A silicon dopant on a carbon site in scandium ruthenium silver carbide Sc₂RuAgC in P4/mmm (1 out of 6) was studied in PBEsol, where its substitution energy equals 2.9 eV.

A film, in (101̄0) orientation, of yttrium gallium arsenide Y₆GaAs₂ (approximately 14 Å thick, indexed in the ordered unit cell, with La on the outermost Y sites) was studied in HSE06, where its electronic density of states near the Fermi level (within about 0.2 eV) equals 0.792 states/eV per atom.

Within rev-vdW-DF2, an aluminum dopant on a copper site in dicalcium cuprate in Immm (1 out of 5) is found to have an electronic density of states near the Fermi level (within about 0.4 eV) of 0.153 states/eV per atom.

The (101) surface plane of scandium titanium phosphide ScTiP in P4/nmm (film thickness 13.1 Å) was studied in PBEsol, where its electronic density of states near the Fermi level (within about 0.2 eV) equals 1.120 states/eV per atom.

Within PBEsol, the (001) surface plane of titanium vanadium oxide Ti₃VO₈ in Immm (film thickness 9.7 Å) is found to have a net magnetic moment μ of 0.1 μB per atom.

Within r2SCAN, the (112̄0) surface plane of tantalum tungsten carbide TaWC₂ in P6̄m2 (film thickness 5.9 Å) is found to have a surface energy of 3.3 J m⁻².

Within rev-vdW-DF2, the (010) surface plane of zirconium zinc silicide Zr₂ZnSi in Amm2 (film thickness 3.8 Å) is found to have a vacuum work function of 4.0 eV.

A neutral copper-site vacancy in intermetallic Ag₂CuSn in P4/mmm (32-atom supercell, referenced to the pure elements) was studied in r²SCAN+SOC, where its defect formation enthalpy ΔHf equals 0.0 eV.